hexabromodisilane (SiBr3) [C2/m] by r2SCAN+rVV10 -> Si-site Vzz -3.74 ×10²¹ V/m², Si quadrupolar asymmetry parameter ηQ 0.00
Au3Sb2 [Ibam] by r²SCAN -> Sb-site Vzz -7.61 ×10²¹ V/m², Sb quadrupolar asymmetry parameter ηQ 0.23, abs(CQ) for Sb 99.9 MHz, maximum antimony nuclear quadrupole resonance (NQR) frequency 29.7 MHz
Zn5Ni6Ti [P2/m] by r²SCAN -> Ti-site Vzz -0.67 ×10²¹ V/m², Ti quadrupolar asymmetry parameter ηQ 0.97, abs(CQ) for Ti 3.99 MHz, maximum titanium nuclear quadrupole resonance (NQR) frequency 0.770 MHz
InAuLu [P-62m] by r²SCAN -> Lu-site Vzz -8.18 ×10²¹ V/m², Lu quadrupolar asymmetry parameter ηQ 0.82, abs(CQ) for Lu 690 MHz, maximum lutetium nuclear quadrupole resonance (NQR) frequency 137 MHz, In-site Vzz -6.61 ×10²¹ V/m², In quadrupolar asymmetry parameter ηQ 0.63